Computed values

We ran r2SCAN meta-GGA on Cs7CdBC57 [Pm] (wavelength: 633, thickness: 10) and found that its absolute reflectance anisotropy between polarizations at 633 nm is 52 points and its CIELAB a* − b* is 43.

We ran r2SCAN meta-GGA on Ag$_2$Cu$_2$Ga$_6$O$_9$ [P2$_1$/m] (wavelength: 633, thickness: 10) and found that its absolute reflectance anisotropy between polarizations at 633 nm is 22 points, its average C$_{abs}$/V of a small sphere in water (λ = 400–700 nm) is 28.7 μm² per μm³, its average C$_{abs}$/V of a small sphere in water (λ = 700–1350 nm) is 27.8 μm² per μm³ and its average interband ε$_2$ from 800 to 2500 nm is 8.2.